Formula; Symmetry; Theory; Result
BaGaH5; P2_12_12; r2SCAN; ΔE_f -0.31 eV atom⁻¹
MgZnSi2As4; I-4; mBJ; theoretical E_g^dir − E_g (mBJ) 0.00 eV
Li2B2S5; Cmcm; HSE06; theoretical direct gap E_g^dir 3.52 eV
lithium orthoniobate; C2/m; r2SCAN+rVV10; decomposition energy ΔE_d (compound minus competing phases) 26 meV atom⁻¹